First-principles data

| formula | space group | case | functional | remark | ²⁷Al principal hyperfine constant Aii (smallest in magnitude) [MHz] | intermediate-magnitude principal value of the ²⁷Al hyperfine tensor [MHz] | largest-magnitude principal value of the ²⁷Al hyperfine tensor [MHz] |
|---|---|---|---|---|---|---|---|
| aluminum nitride AlN | - | Be_Al–Ti_Al center, charge +1, spin 1/2, about Cs symmetry, nucleus: Al with 4 N at 1.87 to 1.90 Å, 1.89 Å from the atom with the most spin, mean of 2 alike | DFT-HSE06 | the isotropic part lacks core polarization | -25.2 | -28.0 | -28.8 |
| α-Al2O3 | R-3c | Hf on Al's site next to Zr on Al's site, charge -1, spin 1/2, about C1 symmetry, nucleus: Al with 6 O at 1.74 to 2.06 Å, 3.33 Å from the atom with the most spin, mean of 2 alike | DFT-HSE06 | the isotropic part lacks core polarization | 17.6 | 17.7 | 21.0 |